Simulation summary

Task: estimate the PBE0-D3(BJ)/SMD//B3LYP-D4 result for the aqueous cleavage of the Si-C bond of Si(OH)3-CH2SiH3 (a cluster model of SiC or SiCO) by two HF (3 further explicit waters, etchant at 1 mol/L, its parts already together, associative path) (remark: this method missed its lab check).
Answer: ΔG_RC relative to isolated reactants (T = 25 °C) 17.3 kJ mol⁻¹, first transition-state free energy referenced to the reactants at infinite separation (silicon–fluorine bond formation, 25 °C) 66.8 kJ mol⁻¹, ΔG(INT) vs. separated reactants (adduct, 25 °C) 58.3 kJ mol⁻¹, Gibbs free energy of TS2 (Si–C bond cleavage with H transfer) relative to the separated reactants at 25 °C 162.8 kJ mol⁻¹ and ΔG(separated reactants → product complex) at 25 °C -72.7 kJ mol⁻¹

Task: estimate the PBE0-D3(BJ)/SMD//B3LYP-D4 result for the aqueous cleavage of the In-O bond of In(OH)2(H2O)-OZn(OH)(H2O)2 (a cluster model of an oxide of In, Ga, Zn or Sn, such as IGZO or ITO) by F⁻ (3 further explicit waters, etchant at 1 mol/L, a path on which the metal first binds the new group) (remark: this method missed its lab check; includes the metal's uptake of water; the metal may hold too few waters; forms with a further bridge, which can be much lower, were left out).
Answer: ΔG_RC relative to isolated reactants (T = 25 °C) 0.6 kJ mol⁻¹, first transition-state free energy referenced to the reactants at infinite separation (indium–fluorine bond formation, 25 °C) 21.5 kJ mol⁻¹, free energy at 25 °C of the intermediate with the bond unbroken and a new non-aqua ligand on the metal centre, relative to the isolated reactants -0.5 kJ mol⁻¹, ΔG‡(TS2) with respect to the separated reactants for In–O bond scission at 25 °C 29.8 kJ mol⁻¹ and ΔG(separated reactants → product complex) at 25 °C 5.8 kJ mol⁻¹

Q: What does r2SCAN-D4/SMD//B3LYP-D4 give for the aqueous wet-etch step in which HF breaks the Ge-H bond of GeH(GeH3)2-H (a cluster model for germanium) (3 additional explicit water molecules, 1 M etchant, direct pathway without adduct formation) (remark: this method missed its lab check)?
A: The ΔG_RC relative to isolated reactants (T = 25 °C) is 28.5 kJ mol⁻¹, the ΔG‡ vs. separated reactants (Ge–F formation, Ge–H cleavage, 4 H transfers, 25 °C) is 128.6 kJ mol⁻¹ and the ΔG(separated reactants → product complex) at 25 °C is 22.0 kJ mol⁻¹.

Task: estimate the LC-ωPBE-D3(BJ)/SMD//B3LYP-D4 result for acid hydrolysis of the Si–N bond in the silicon nitride cluster model Si(NH2)2(OH)-NHSiH3 by H3O⁺ in aqueous solution (no further explicit waters, etchant at 1 mol/L, associative path) (remark: this method missed its lab check; with so few waters the separated reactants lie too high, so the etchant seems too reactive).
Answer: ΔG_RC relative to isolated reactants (T = 25 °C) -92.1 kJ mol⁻¹, Gibbs free energy of the first transition state (Si-O bond formation and H transfer) relative to the separated reactants at 25 °C -23.9 kJ mol⁻¹, ΔG(INT1, adduct) at 25 °C relative to separated reactants -143.2 kJ mol⁻¹, relative Gibbs energy of TS2 (hydrogen transfer, 25 °C, separated reactants as zero) -21.0 kJ mol⁻¹, second-intermediate free energy referenced to the free reactants (adduct, 25 °C) -121.1 kJ mol⁻¹ and G(TS3, Si-N breaking) − ΣG(isolated reactants) at 25 °C -96.7 kJ mol⁻¹

Task: estimate the ωB97M-V/SMD//B3LYP-D4 result for aqueous-phase scission of the silicon–germanium bond in SiH2(GeH3)-GeH3 (a molecular model for SiGe) by the NH2O⁻ ion (3 additional explicit H₂O, etchant at 1 mol L⁻¹, associative reaction path) (remark: this method missed its lab check).
Answer: ΔG_RC relative to isolated reactants (T = 25 °C) 23.8 kJ mol⁻¹, ΔG(INT1, adduct) at 25 °C relative to separated reactants 5.7 kJ mol⁻¹, ΔG‡(TS2) with respect to the separated reactants for Si–Ge bond scission at 25 °C 53.9 kJ mol⁻¹, ΔG(IM2) relative to isolated reactants (bond cleaved, new group on central atom, T = 25 °C) 11.3 kJ mol⁻¹, G(TS3) − ΣG(isolated reactants) for Si–O bond making with H transfer at 25 °C 33.2 kJ mol⁻¹ and ΔG(separated reactants → product complex) at 25 °C -57.6 kJ mol⁻¹

Task: estimate the LC-ωPBE-D3(BJ)/SMD//B3LYP-D4 result for the aqueous cleavage of the Si-O bond of Si(OH)2F-OSiH3 (a cluster model of SiO2) by NH3 (3 further explicit waters, etchant at 1 mol/L, associative path) (remark: this method missed its lab check).
Answer: ΔG_RC relative to isolated reactants (T = 25 °C) 12.8 kJ mol⁻¹, first transition-state free energy referenced to the reactants at infinite separation (silicon–nitrogen bond formation, 25 °C) 43.5 kJ mol⁻¹, ΔG(INT1, adduct) at 25 °C relative to separated reactants 15.4 kJ mol⁻¹, free energy of the second transition state (formation of the Si–O bond) relative to the isolated reactants at 25 °C 60.7 kJ mol⁻¹, second-intermediate free energy referenced to the free reactants (adduct, 25 °C) 57.9 kJ mol⁻¹ and ΔG‡ of TS3 (step with 3 H transfers) with respect to the separated reactants at 25 °C 88.5 kJ mol⁻¹

Task: estimate the r2SCAN-D4/SMD//B3LYP-D4 result for the aqueous cleavage of the Zr-N bond of Zr(OH)3-NH2 (a cluster model of the oxidised surface of a nitride of Zr) by F⁻ (3 further explicit waters, etchant at 1 mol/L, a path on which the metal first binds the new group) (remark: this method missed its lab check; includes the metal's uptake of water; the metal may hold too few waters).
Answer: ΔG_RC relative to isolated reactants (T = 25 °C) -81.1 kJ mol⁻¹, first transition-state free energy referenced to the reactants at infinite separation (zirconium–fluorine bond formation, 25 °C) -46.6 kJ mol⁻¹, free energy at 25 °C of the intermediate with the bond unbroken and a new non-aqua ligand on the metal centre, relative to the isolated reactants -107.5 kJ mol⁻¹, ΔG‡(TS2) with respect to the separated reactants for Zr–N bond scission at 25 °C -73.5 kJ mol⁻¹ and ΔG(separated reactants → product complex) at 25 °C -99.5 kJ mol⁻¹

Q: What does ωB97M-V/SMD//B3LYP-D4 give for the HF-promoted aqueous-phase hydrolysis of the Si-O linkage in the Si(OSiH3)2F-OSiH3 cluster representing SiO2 (3 additional explicit H₂O, etchant at 1 mol L⁻¹, associative reaction path) (remark: this method missed its lab check)?
A: The ΔG_RC relative to isolated reactants (T = 25 °C) is 27.2 kJ mol⁻¹, the first transition-state free energy referenced to the reactants at infinite separation (silicon–oxygen bond formation, 25 °C) is 55.1 kJ mol⁻¹, the ΔG(INT) vs. separated reactants (adduct, 25 °C) is 46.9 kJ mol⁻¹, the ΔG_TS2 (Si-O breaking + 3 H transfers, T = 25 °C, relative to the free reactants) is 69.8 kJ mol⁻¹ and the ΔG(separated reactants → product complex) at 25 °C is 38.5 kJ mol⁻¹.

Q: What does ωB97M-V/SMD//B3LYP-D4 give for Sn–O bond cleavage in Sn(OH)3-OSn(OH)3 (a cluster model of SnO2) by F⁻ in aqueous solution (6 additional explicit waters, etchant concentration 1 mol/L, via initial coordination of the entering group to the metal) (remark: this method missed its lab check; includes the metal's uptake of water; the metal may hold too few waters; forms with a further bridge, which can be much lower, were left out)?
A: The ΔG_RC relative to isolated reactants (T = 25 °C) is -116.8 kJ mol⁻¹, the Gibbs free energy of the first transition state (Sn-F bond formation and H transfer) relative to the separated reactants at 25 °C is -72.3 kJ mol⁻¹, the free energy of intermediate 1 (bond not yet cleaved, new ligand other than water bound to the metal) at 25 °C with respect to the separated reactants is -143.1 kJ mol⁻¹, the relative Gibbs energy of TS2 (hydrogen transfer, 25 °C, separated reactants as zero) is -68.7 kJ mol⁻¹, the free energy of intermediate 2, with the bond unbroken and a new non-aqua ligand on the metal centre, relative to the isolated reactants at 25 °C is -75.5 kJ mol⁻¹ and the ΔG(separated reactants → product complex) at 25 °C is -100.5 kJ mol⁻¹.

Task: estimate the ωB97M-V/SMD//B3LYP-D4 result for the solution-phase Si-Si bond oxidation of SiH2(SiH3)-SiH3 (Si cluster model, oxidizer: HOCl, solvent: water) (3 additional explicit water molecules, 1 M etchant, single-step oxidation) (remark: this method missed its lab check).
Answer: ΔG_RC relative to isolated reactants (T = 25 °C) 29.3 kJ mol⁻¹, Gibbs energy of the transition state relative to the separated reactants (2 Si-O bonds form, Si-Si breaks, O-Cl breaks and 2 H transfers, 25 °C) 113.8 kJ/mol and ΔG(separated reactants → product complex) at 25 °C -394.2 kJ mol⁻¹

Q: What does r2SCAN-D4/SMD//B3LYP-D4 give for the aqueous-phase reaction of the [BF3-F]⁻ anion with water to break the B-F bond (in neat water with 3 additional explicit waters, direct route without adduct formation) (remark: this method missed its lab check)?
A: The ΔG_RC relative to isolated reactants (T = 25 °C) is 14.0 kJ mol⁻¹, the free energy of activation (ΔG‡) measured from the separate reactants for replacing the B-F bond with B-O at 25 °C is 127.5 kJ mol⁻¹ and the ΔG(separated reactants → product complex) at 25 °C is 32.4 kJ mol⁻¹.

Q: What does r2SCAN-D4/SMD//B3LYP-D4 give for the aqueous cleavage of the B-O bond of B(OH)2-OSi(OH)3 (a cluster model of borosilicate glass) by acid hydrolysis with H3O⁺ (3 further explicit waters, etchant at 1 mol/L, associative path) (remark: this method missed its lab check; probably too high, as the hydronium must stay beside the bond)?
A: The ΔG_RC relative to isolated reactants (T = 25 °C) is 25.5 kJ mol⁻¹, the first transition-state free energy referenced to the reactants at infinite separation (boron–oxygen bond formation, 25 °C) is 52.5 kJ mol⁻¹, the ΔG(INT1, adduct) at 25 °C relative to separated reactants is 46.9 kJ mol⁻¹, the second-intermediate free energy referenced to the free reactants (adduct, 25 °C) is 57.9 kJ mol⁻¹, the Gibbs free energy of TS3 (B-O bond cleavage and H transfer) relative to the separated reactants at 25 °C is 69.9 kJ mol⁻¹ and the ΔG(separated reactants → product complex) at 25 °C is 29.6 kJ mol⁻¹.